DFT results

Within HSEsol, AgGaS4Zn2 (space group I-42m) is found to have a magnetic moment per atom of 0.0 μ_B/atom.

CuGeNa (space group I4/mmm) was studied in phonons alone in r2SCAN, at 300 K, where its electronic mean free path ℓ at T = 300 K from r²SCAN, with any spin–orbit coupling correction included equals 17.4 nm and its resistivity due to phonon scattering at 300 K, calculated with the r2SCAN functional and any correction for spin-orbit interaction equals 13.20 uOhm cm.

Ca3OZn (space group Imma) was studied in r2SCAN, where its density equals 3.03 g/cm3, its energy relative to competing phases equals 51 meV per atom, its cohesive energy equals 3.45 eV/atom and its DOS at EF equals 0.54 per eV per atom.

Al2SnTe (space group I-42d) was studied in r2SCAN+rVV10, where its density equals 4.15 g/cm3, its energy relative to competing phases equals 82 meV per atom and its cohesive energy equals 3.50 eV/atom.

Within r2SCAN, CdZnSeS (space group R3m) is found to have a lattice contribution to the thermal conductivity along a at 300 K (Boltzmann transport, r2SCAN functional) of 5.41 W m-1 K-1, a lattice thermal conductivity along the b axis at 300 K (BTE, r2SCAN) of 5.41 W m-1 K-1, a lattice contribution to the c-axis thermal conductivity at 300 K from Boltzmann transport theory at the r2SCAN level of 5.89 W m-1 K-1, a phonon mean-free-path at a normalised accumulated thermal conductivity of 0.5 at 300 K (Peierls–Boltzmann equation, r²SCAN) of 114.7 nm, an average LTC at 300 K excluding isotope scattering, from r2SCAN Boltzmann transport calculations of 5.67 W m-1 K-1 and a proportion of heat-carrying phonon scattering due to four-phonon interactions in an r2SCAN BTE calculation at 300 K of 22.0 %.

Within r2SCAN, the (011) surface of Zr8O3N (space group P2/m) is found to have a γ_surf of 1.8 J m-2.

A (121)-oriented surface of Al4Gd3O12Sm (space group Pm) was studied in r2SCAN, where its γ_surf equals 1.6 J m-2.

Within an independent-particle absorption spectrum (r2SCAN, shifted to HSE06's gap), CaCu2SSiTe3 (space group Cm) is found to have a theoretical energy of the absorption threshold above the fundamental gap of 0.71 eV, a refractive-index anisotropy at 589 nm of 0.092 and an index of refraction at 589 nm of 3.19.

BaHfO6SrZr (space group F-43m) was studied in r2SCAN+rVV10, where its shear elastic modulus equals 103 GPa and its elastic modulus equals 258 GPa.

Within r2SCAN, chalcopyrite As2MgSi is found to have a highest principal lattice thermal conductivity (LTC) at 300 K from an r2SCAN phonon BTE calculation of 21.35 W m-1 K-1, an average LTC at 300 K excluding isotope scattering, from r2SCAN Boltzmann transport calculations of 21.30 W m-1 K-1, a proportion of heat-carrying phonon scattering due to four-phonon interactions in an r2SCAN BTE calculation at 300 K of 10.8 %, a phonon mean-free-path at a normalised accumulated thermal conductivity of 0.5 at 300 K (Peierls–Boltzmann equation, r²SCAN) of 232.0 nm, a lattice contribution to the thermal conductivity along a at 300 K (Boltzmann transport, r2SCAN functional) of 20.92 W m-1 K-1 and a lattice thermal conductivity along the b axis at 300 K (BTE, r2SCAN) of 20.92 W m-1 K-1.

Within r2SCAN0, of the electrons alone, at long wavelengths, NaCaP (space group F-43m) is found to have an optical birefringence of 0.000 and a refractive index of 2.228.

V3Zn2 (space group I4/mmm) was studied in r2SCAN, where its theoretical electronic band gap equals 0.0 eV.